First-principles data

According to DFT (r2SCAN), an In atom (bonded to 5 O; 3.90 Å from the defect) at an O vacancy holding one H (charge +1; as H on metal; the missing O was bonded to 1 Ga and 2 Zn; nearest metals Ga at 1.6 Å, Zn at 2.0 Å, Zn at 2.1 Å, Zn at 3.4 Å and Ga at 3.6 Å) in amorphous InGaZnO4 of low density (5.24 g/cm³) (remark: such values missed their lab check, which had only other elements; a learned potential made the glass) has a quadrupole coupling C_Q of ¹¹⁵In of -162 MHz and a field-gradient asymmetry η of 0.54.

According to HSE06 on r2SCAN geometries, an In atom (bonded to 5 O; to 6 O without the defect; 2.38 Å from the defect) at an O vacancy (charge +2; the missing O was bonded to 1 In and 2 Zn; nearest metals Zn at 2.2 Å, Zn at 2.3 Å, In at 2.4 Å, Zn at 3.1 Å and In at 3.1 Å) in amorphous oxide with a metal composition of In:Ga:Zn = 2:1:3 (remark: such values missed their lab check, which had only other elements; a learned potential made the glass) has a quadrupole coupling C_Q of ¹¹⁵In of -342 MHz.

According to LAK on r2SCAN geometries, an In atom (with a share of the trapped electrons; neighbours O at 2.14, 2.18, 2.32, 2.33 and 2.36 Å; nearest metal Ga at 2.64 Å; 5.54 Å from the defect) at an O vacancy holding one H (charge -1; as H on metal; the missing O was bonded to 2 In and 1 Ga; nearest metals In at 1.8 Å, In at 2.2 Å, Ga at 2.9 Å, Ga at 3.2 Å and Ga at 3.2 Å) in amorphous In-Ga oxide (In:Ga = 2:1) (remark: such values missed their lab check, which had only other elements; a learned potential made the glass; it may ionize in a larger cell; metals trap two of the electrons, and in HSE06 such forms are almost never as stable as charge +1) has a quadrupole coupling C_Q of ¹¹⁵In of -331 MHz and a field-gradient asymmetry η of 0.33.

According to LAK on r2SCAN geometries, an In atom (bonded to 5 O; 3.57 Å from the defect) at an O vacancy holding one H (charge +1; as H on metal; the missing O was bonded to 2 In, 1 Ga and 1 Zn; nearest metals Zn at 2.0 Å, In at 2.1 Å, Ga at 2.3 Å, In at 2.5 Å and Zn at 3.2 Å) in amorphous oxide with a metal composition of In:Ga:Zn = 3:1:2 (remark: such values missed their lab check, which had only other elements; a learned potential made the glass) has a quadrupole coupling C_Q of ¹¹⁵In of -233 MHz.